* surface reaction SiSiSi_ads → Si$_2$_ads + Si_ads on single-crystal Rh(111): harmonic transition-state theory on rev-vdW-DF2 (remark: this method missed its lab check on barriers; an adsorbate's atoms are at most weakly bonded to each other) log10 of the forward rate constant in s⁻¹ (200 °C) 11.3, log10 of the forward rate constant in s⁻¹ (300 °C) 11.5, log10 of the forward rate constant in s⁻¹ (400 °C) 11.7, log10 of the backward rate constant in s⁻¹ (300 °C, per site at unit coverages) 10.6
* *TiI4 + *SiH3 → *TiI3 + *SiH3I on the mixed Si/Ti-terminated Ti5Si3(0001) surface: harmonic transition-state theory on optB88-vdW//rev-vdW-DF2 (remark: the same calculation in rev-vdW-DF2 missed its lab check on barriers; its magnetic state may differ from rev-vdW-DF2's; the program warned about an electronic state) log10 of the forward rate constant in s⁻¹ (200 °C, per site at unit coverages) 0.5, log10 of the forward rate constant in s⁻¹ (300 °C, per site at unit coverages) 2.5, log10 of the forward rate constant in s⁻¹ (400 °C, per site at unit coverages) 3.9
* surface reaction CH$_3$N(CH$_3$)CH$_2$CHN(CH$_3$)CH$_3$_ads → CH$_3$N(CH$_3$)CH$_2$CN(CH$_3$)CH$_3$_ads + H_ads on single-crystal Ni(111): harmonic transition-state theory on optB88-vdW//rev-vdW-DF2 (remark: the same calculation in rev-vdW-DF2 missed its lab check on barriers) log10 of the forward rate constant in s⁻¹ (200 °C) 8.3, log10 of the forward rate constant in s⁻¹ (300 °C) 9.2, log10 of the forward rate constant in s⁻¹ (400 °C) 9.9, log10 of the backward rate constant in s⁻¹ (300 °C, per site at unit coverages) 6.5
* surface reaction CHNH$_2$_ads → CNH$_2$_ads + H_ads on single-crystal Ru(10$\bar{1}$5): harmonic transition-state theory on optB88-vdW//rev-vdW-DF2 (remark: the same calculation in rev-vdW-DF2 missed its lab check on barriers) log10 of the forward rate constant in s⁻¹ (200 °C) 10.4, log10 of the forward rate constant in s⁻¹ (300 °C) 10.8, log10 of the forward rate constant in s⁻¹ (400 °C) 11.2, log10 of the backward rate constant in s⁻¹ (300 °C, per site at unit coverages) 5.4
* the reaction SiCl2OCH(CH2N(CH3)2)(CH3)* → dmap* + SiCl2* on Ni/Si-terminated NiSi(111), dmap: 1-dimethylamino-2-propoxide: harmonic transition-state theory on r2SCAN+rVV10//rev-vdW-DF2 (remark: the same calculation in rev-vdW-DF2 missed its lab check on barriers) log10 of the forward rate constant in s⁻¹ (200 °C) 7.7, log10 of the forward rate constant in s⁻¹ (300 °C) 8.5, log10 of the forward rate constant in s⁻¹ (400 °C) 9.1, log10 of the backward rate constant in s⁻¹ (300 °C, per site at unit coverages) 5.4
* bond scission in SiCl$_3$CH$_3$* yielding SiCl$_2$CH$_3$* + Cl* on hexagonal MoSi$_2$(10$\bar{1}$1) terminated by Si atoms: harmonic transition-state theory on RPBE//rev-vdW-DF2 (remark: the reactant is unbound in this method, so this means little) log10 of the forward rate constant in s⁻¹ (200 °C) -0.2, log10 of the forward rate constant in s⁻¹ (300 °C) 1.9, log10 of the forward rate constant in s⁻¹ (400 °C) 3.4
* the reaction MoO2(acac)2* → MoO2(CH3C(O)CC(CH3)O)(acac)* + H* on Mo(110), acac: acetylacetonate: harmonic transition-state theory on r2SCAN+rVV10//rev-vdW-DF2 (remark: the same calculation in rev-vdW-DF2 missed its lab check on barriers) log10 of the forward rate constant in s⁻¹ (200 °C) 6.9, log10 of the forward rate constant in s⁻¹ (300 °C) 7.9, log10 of the forward rate constant in s⁻¹ (400 °C) 8.6, log10 of the reaction probability per collision from the gas (300 °C) 0.0
* dissociation of adsorbed CH$_2$C(CH)CH$_2$ into adsorbed CH$_2$C(C)CH$_2$ and H on Mo/N-terminated β-Mo$_2$N(001): harmonic transition-state theory on r2SCAN+rVV10//rev-vdW-DF2 (remark: the same calculation in rev-vdW-DF2 missed its lab check on barriers; the program warned about an electronic state) log10 of the forward rate constant in s⁻¹ (200 °C) 11.6, log10 of the forward rate constant in s⁻¹ (300 °C) 11.9, log10 of the forward rate constant in s⁻¹ (400 °C) 12.1, log10 of the backward rate constant in s⁻¹ (300 °C, per site at unit coverages) 9.6